DFT results

When NiRhBe2 [Fm-3m] is calculated with r2SCAN meta-GGA, the volume is 10 Å^3/atom.